We ran optB88-vdW//rev-vdW-DF2 on *Ta(C2H4)(CH3)3Cl → *Ta(CH3)3Cl + *C2H4 on the Al-terminated (110) facet of Al3Ta (remark: the same calculation in rev-vdW-DF2 missed its lab check; a lower path, on which other bonds change too, may exist) and found that its ETS − EIS, with the adsorbed reactant as initial state is 1.39 eV. When Co/Si-terminated CoSi(100) with one Si atom 3.0 Å below the surface replaced by Cl is calculated with RPBE on rescaled rev-vdW-DF2 geometries (remark: the same calculation in rev-vdW-DF2 missed its lab check on pure metals; reference state: run without spin, though it may be magnetic), the impurity segregation energy, E(this site) − E(same site type 4.4 Å deep) is -0.31 eV. We ran r2SCAN ΔSCF on Li on Zn's site next to Si on Ga's site in InGaZnO4 (P2/m) (Ga and Zn ordered in rows, charge 0, atom: Li with 5 O at 1.95 to 2.41 Å, part of the defect) (remark: such values missed their lab check, which had only other elements) and found that its Li 1s XPS chemical shift vs. Li on the Zn site (q = -1) is 0.60 eV, its initial-state component of the Li 1s XPS chemical shift, referenced to lithium substituting for zinc in the -1 charge state is 0.54 eV and its Li 1s XPS shift due to final-state effects (referenced to lithium substituting for zinc in the -1 charge state) is 0.06 eV. We ran ωB97M-V//ωB97X-D3(BJ) on gaseous CH2FCHF2 (name: 1,1,2-trifluoroethane) and found that its F 2p weight in the hole orbital created by vertical ionization is 52 %, its C 2p weight in the hole orbital created by vertical ionization is 30 %, its H 1s weight in the hole orbital created by vertical ionization is 15 % and its hole-orbital RMS radius (vertical ionisation) is 1.6 Å.